r²SCAN+D4 run on NH4Se2Br3 [No. 5] finished: total magnetic moment per atom = 0.0 μ_B/atom
G0W0@r²SCAN, before the exciton run on BeSiO3 [No. 64] finished: computed fundamental gap from G0W0 without electron–hole interaction = 9.33 eV
PBEsol+U+V run on Cs2AgFeCl6 [Fm-3m], element: Fe finished: mean Hubbard parameter U from linear-response calculations = 5.54 eV, average metal–ligand intersite Hubbard V from linear response = 0.37 eV
r²SCAN+rVV10 run on Rb2Sn2O3 [R-3m] finished: crystal density = 4.78 g/cc, E_hull (compound itself excluded from the hull) = -53 meV per atom, atomization energy per atom = 4.07 eV/atom
r²SCAN+rVV10 run on Si4Sb [R-3m] finished: formation enthalpy = 0.1 eV/atom
r²SCAN+rVV10 run on O1-CoO2 [P-3m1] finished: formation enthalpy = -1.0 eV/atom
r²SCAN+D4 run on C2SbH7 [No. 31] finished: average volume per atom = 13 Å³ per atom
DFT-LDA run on BaBiAlS4 [No. 14], compare: mixture finished: LDA equilibrium volume = 24.21 Å³ per atom, E_f (LDA) = -1.217 eV/atom
DFT (PBE) run on Ca2Eu2Sb2O [No. 139] finished: total magnetic moment per atom = 2.0 μ_B/atom
HSE06 hybrid DFT run on LaAsTe [No. 11] finished: computed minimum direct band gap = 0.82 eV
r²SCAN+rVV10 run on Tl2PdBr4 [No. 51] finished: maximum on-site magnetic moment = 0.98 μ_B, magnetisation μ_0M = 0.00 T, energy of the lowest non-ferromagnetic order relative to the ferromagnetic state = -102 meV per magnetic atom
DFT (PBE) run on NaLiAuBi [No. 38] finished: total magnetic moment per atom = 0.0 μ_B/atom